Ta2NbB6 in P-31m, neutral Ta vacancy, 27-atom cell, from the pure elements by r2SCAN → formation energy 0.8 eV
Sc2Ge2Se5 in No. 8, neutral scandium vacancy (V_{Sc}) (site 1 of 2), supercell size: 36 atoms by HSE06 → theoretical widest gap in the density of states around E_F 1.122 eV, theoretical HOMO-LUMO gap 0.000 eV
Ti2Mo3 in R-3m, (11-20) surface, 11.0 Å film by HSE06 → theoretical E_gap 0.0 eV
BiSb3Se4Te2 in No. 8, 2D sheet, 2-layer stack by rev-vdW-DF2 → electron affinity χ 5.0 eV
BeHg6Te7 in No. 146, neutral beryllium interstitial (Be_{i}), relative to the pure elements, supercell of 28 atoms by PBEsol → formation energy 1.1 eV
Rh2NiAl4(0001) surface in No. 166, 6.7 Å thick layer by PBEsol → surface energy γ 1.7 J/m2
La3LuCr4C2Si4 in No. 38 by HSE06 → electronic DOS in a window of about ±0.4 eV centered on the Fermi energy 0.401 states/eV per atom, excess enthalpy over a mechanical mixture of I4/mmm La2Cr2CSi2 and I4/mmm Lu2Cr2CSi2 15.69 meV per atom
Ni2InGa2, film with its surfaces parallel to the (10-10) planes, ~11 Å thick, indexed on the ordered crystal's axes, outermost Ga replaced by Pb by HSE06 → theoretical E_gap 0.0 eV
Al5GaPAs2Sb3 in Cm by mBEEF (remark: doubtful: it includes the strain energy of another functional's geometry) → excess enthalpy over a mechanical mixture of Cm Ga6PAs2Sb3 and Cm Al6PAs2Sb3 9.747 meV per atom
HfAgZn in P-62m, neutral Ag vacancy (next to 2 Ag, 6 Hf and 3 Zn), 27-atom cell by PBEsol → electronic DOS in a window of about ±0.4 eV centered on the Fermi energy 0.622 states/eV per atom
monoclinic indium tantalate, platinum replacing indium (Pt_{In}), dopant: Pt, 12.5% by r2SCAN → theoretical HOMO-LUMO gap 0.867 eV
Bi2Ti4O11 in P-1, Se substituting for O (site 5 of 6), 1 in 22 by HSE06 (remark: doubtful: the cells may differ in a second way, such as a distortion that only some of them made, so their differences needn't come from the stated change) → theoretical widest gap in the density of states around E_F 3.297 eV, theoretical HOMO-LUMO gap 3.297 eV; vs expt.: undoped Bi2Ti4O11 (monoclinic, C2/c): optical gap 3.24 eV (powder, UV-Vis diffuse reflectance)